First-principles data

Ge5SiC2 (space group R3m); r2SCAN; density of states within about 0.4 eV of the Fermi level: 0.101 states/eV per atom